compound, space group, expt., theory, optical anisotropy Δn, refractive index
CuAu-ordered In0.5Ga0.5Sb, -, -, "HSEsol, of the electrons alone, at long wavelengths", 0.005, 3.785
α-Al2O3, R-3c, "size of the birefringence = 0.008 (corundum, ruby and sapphire varieties), refractive index = 1.76 (sapphire, visible)", "r2SCAN, of the electrons alone, at long wavelengths", 0.009, 1.748
Na3Bi2(BO3)3, P2_1/c, -, "r2SCANh, of the electrons alone, at long wavelengths", 0.184, 1.810
TaO(AsO4), Pnma, -, "HSE06, of the electrons alone, at long wavelengths", 0.074, 1.808